## ordered Hf1.5Zr1.5Al3C5 (P3m1)
PBE results
volume per atom: 12.1 A^3/atom